DFT results

Within DFT-PBEsol, GaAl2Sb3 (space group P3m1) (+1.6% biaxial strain in the (10-10) plane) is found to have a volume per atom of 29.7 A^3/atom.